With harmonic transition-state theory on optB88-vdW//rev-vdW-DF2, we obtain for the elementary step RuCl2(CO)3(ads) + Al(ads) → RuCl(CO)3(ads) + AlCl(ads) on the Al-terminated (100) surface of RuAl (remark: the same calculation in rev-vdW-DF2 missed its lab check on barriers; a lower minimum lies just before the saddle) a base-10 logarithm of the per-site forward rate constant in s⁻¹ at 200 °C and unit coverages of 13.0, a base-10 logarithm of the per-site forward rate constant in s⁻¹ at 300 °C and unit coverages of 13.1 and a base-10 logarithm of the per-site forward rate constant in s⁻¹ at 400 °C and unit coverages of 13.1.
Calculations on CCCHCHCC* → CCHCHCC* + C* on Mo(110) with harmonic transition-state theory on optB88-vdW//rev-vdW-DF2 (remark: the same calculation in rev-vdW-DF2 missed its lab check on barriers) yield a log10(kf/s⁻¹) at 200 °C of 1.3, a log10(kf/s⁻¹) at 300 °C of 3.4, a log10(kf/s⁻¹) at 400 °C of 4.8 and a log10(k_rev/s⁻¹) at 300 °C, per site at unit coverages of 2.5.